DFT results

crystal & case & method & remark & first moment of the lowest minority-spin V d conduction-band level above the VBM [eV] & onset of the lowest minority-spin V d-derived states in the conduction band above the VBM [eV] & maximum energy of the lowest minority-spin V d-like conduction-band resonance above E_VBM [eV] & filling fraction of the lowest-lying minority-spin V d state in the conduction band [%] & V weight of the lowest minority-spin V d level in the conduction band [%] \\
\hline
4H-SiC (P63mc) with V on 2.78% of the Si sites (1.3×10²¹ cm⁻³) & periodic array of neutral dopants, site beside 4 C (quasi-cubic), at the undoped r2SCAN lattice, site symmetry m, no spin-orbit coupling & HSE06 on r2SCAN geometries & not checked against measurements; another form is close in energy, and other methods may prefer it & 3.80 & 3.16 & 4.45 & 0.0 & 55 \\